DFT (LDA) gives Ga3Al3AsSb5 (space group Cm, no. 8) an average distance from Al to its 4 nearest neighbors of 2.608 Å.
DFT-PBEsol gives InAlO3 (space group Cm, no. 8) an average distance from Al to its 4 nearest neighbors of 1.871 Å.
DFT-PBE predicts that Ga2AlN3 (space group Cm, no. 8) has an average distance from Al to its 4 nearest neighbors of 1.917 Å.
DFT-PBEsol gives Al3GaP3As (space group Amm2, no. 38) an average distance from Al to its 4 nearest neighbors of 2.390 Å.
DFT-PBE gives InAl5N6 (space group Cm) an average distance from Al to its 4 nearest neighbors of 1.923 Å.
DFT-PBE predicts that In6Al5GaP10As2 (space group P1, no. 1) has an average distance from Al to its 4 nearest neighbors of 2.413 Å.
DFT-PBEsol predicts that Pb2AlGa3O8 (space group P1, no. 1) has an average distance from Al to its 4 nearest neighbors of 1.771 Å.
DFT (r2SCAN) gives GaAl3InSb5 (space group Cm, no. 8) an average distance from Al to its 4 nearest neighbors of 2.683 Å and an average distance from In to its 4 nearest neighbors of 2.812 Å.